First-principles data

Within MACE-MPA-0 (machine-learned potential), orthorhombic LiAuO (Fddd) is found to have a volume of 13 Å³ per atom.